With HSE06@PBE, we obtain for Mo4Se3S5 in Cm (-3.6% biaxial strain in the (100) plane) a theoretical Eg (direct) of 1.595 eV.

Calculations on NbTi3O8 in No. 10 (+2% (010) biaxial strain, out-of-plane dimension fixed) with PBE yield a strain energy of 10.72 meV atom⁻¹ and a mean in-plane stress σ∥ (positive = tensile) of 7.691 GPa.

Calculations on SnGeO4 in Pmn21 (-1% uniaxial strain along [100]) with PBEsol yield a V/N of 10.8 Å3/atom.

With MACE-MPA-0 (machine-learned potential), we obtain for V2TaNbO8 in No. 12 (uniaxial ε_[100] = +3%, ε⊥ = 0) a strain energy of 7.046 meV atom⁻¹ and a uniaxial tensile stress (negative in compression) of 6.413 GPa.